[PBEsol] indium monotelluride (InTe) (Fm-3m), neutral In vacancy defect, 32-atom supercell: DOS within ~0.4 eV of EF = 0.408 states/eV per atom
[HSE06] Ta4CuTe4Se4 (I-4m2), Ru substituting for Ta, 1 in 8 (remark: doubtful: the cell isn't fully relaxed): DOS within ~0.4 eV of EF = 0.314 states/eV per atom
[HSE06] Ra2LaOsO6(110) surface (Fm-3m), slab thickness = 12.2 Å (remark: not the ground state): EA = 2.70 eV
[r²SCAN] ordered Mg0.375Cd0.25Zn0.375O (Cm), Cl dopant on an O site (site 4 of 8), 1/16 substitution: substitution energy E_sub = 2.91 eV
[r²SCAN] Ti3Cu4Ge2(10-10) surface (P-62m), slab thickness = 5.3 Å: DOS within ~0.2 eV of EF = 0.915 states/eV per atom
[optB88-vdW] Ga5PAs2Sb2 (I-4m2), (100) surface, 6.2 Å film (remark: doubtful): work function Φ = 4.84 eV
[HSE06] NiPd2Sn4 (P1): computed energy band gap = 0.00 eV
[r2SCAN+D3(BJ)-ATM] NaHgF3(11-20) surface (R3c), slab thickness = 8.8 Å: ionization energy = 7.58 eV
[PBEsol] LiBaBi(11-20) surface (P63/mmc), slab thickness = 5.0 Å: ionization energy = 2.77 eV
[HSE06] CoCuAl6 (Pmmm), neutral Co vacancy defect, 32-atom supercell: DOS within ~0.4 eV of EF = 0.350 states/eV per atom
[r²SCAN] Au8InSn2(001) surface (C2/m), slab thickness = 6.4 Å: work function Φ = 4.49 eV
[HSE06] PdTl2Br6 (Fm-3m): formation energy per atom = -0.68 eV/atom
[r2SCAN+SOC] Ti2Ir6B (P4/mmm), neutral B vacancy defect, 36-atom supercell: DOS within ~0.4 eV of EF = 0.363 states/eV per atom
[r2SCAN0] H4CoO2Br2 (C2/m): computed electronic gap between occupied and empty levels = 5.490 eV, largest local magnetic moment (spin contribution) = 2.662 μ_B
[r2SCAN+rVV10] V2CdCl6 (C2/m), Nb dopant on a vanadium site, 1/6 substitution (remark: not the ground state; doubtful: the cells may be in different spin or electronic states, so their differences needn't come from the stated change): total magnetization of the cell = 12 μ_B
[PBEsol] AlB2-type YB2 (P6/mmm), O substituting for B, 1 in 16: substitution energy E_sub = -2.15 eV
[PBEsol] Nb3Cu (Pm-3n): DOS within ~0.4 eV of EF = 1.137 states/eV per atom
[r2SCAN+D3(BJ)] InGa3Te2Se2 (Cm): average electron effective mass = 0.12 m0
[vdW-DF3-opt1] Ti4TaRu(010) surface (C2/m), slab thickness = 8.9 Å (remark: doubtful: it includes the strain energy of another functional's geometry): E_surf = 2.25 J/m^2
[LDA] Sc3Cu(010) surface (Immm), slab thickness = 4.8 Å (remark: doubtful: it includes the strain energy of another functional's geometry): E_surf = 1.26 J/m^2
[HSE06] ordered GaP0.75As0.25 (P2221), Ge dopant on an As site, 1/4 substitution: computed largest eigenvalue gap in the neighborhood of the Fermi level = 1.710 eV, computed electronic gap between occupied and empty levels = 0.000 eV [experimental value: GaP0.75As0.25 (alloy, F-43m): band gap = 2.12 eV (300 K, indirect, single-crystal epitaxial film, optical measurement)]
[LDA] Co3GaAl2(110) surface (P4/mmm), slab thickness = 8.0 Å: DOS within ~0.2 eV of EF = 0.772 states/eV per atom
[HSE06] InSbTe2(10-10) surface (R-3m), slab thickness = 5.1 Å (remark: doubtful): work function Φ = 4.44 eV
[HSE06] Ta2Ni3 (P4/nmm): DOS within ~0.4 eV of EF = 0.328 states/eV per atom
[HSE12s] CaMg2Cu2 (C2/m), (001) surface, 10.0 Å film (remark: doubtful: it includes the strain energy of another functional's geometry): E_surf = 0.84 J/m^2
[MACE-MPA-0 (machine-learned potential)] MgZrAg (P4/nmm): cell volume per atom = 20.6 Å³ per atom
[HSE06] SrCoSi (P4/nmm), neutral N interstitial, 24-atom supercell: DOS within ~0.4 eV of EF = 0.366 states/eV per atom
[r2SCAN+SOC] Mg3RuPd2Sn3 (P-62m) (remark: doubtful: it includes the strain energy of another functional's geometry): formation energy per atom = -0.43 eV/atom
[HSE06] ordered Hg0.4Zn0.6S(100) surface (Imm2), slab thickness = 3.9 Å: computed energy band gap = 3.01 eV
[PBEsol] Mg3Y3RhPd2 (P-62m), (10-10) surface, 19.0 Å film: computed energy band gap = 0.00 eV
[PBEsol+DMFT] FeCo3Ge (Cmcm), (010) surface, 14.1 Å film: largest long-lived d-shell local moment in the paramagnetic state = 2.453 μ_B, largest instantaneous d-electron local moment = 2.683 μ_B
[r²SCAN] Ag2SnSe3 (Fdd2), Na substituting for Ag (site 1 of 3), 1 in 8 (remark: doubtful: the k-points may have missed a band edge, or a crossing of bands): computed electronic gap between occupied and empty levels = 0.022 eV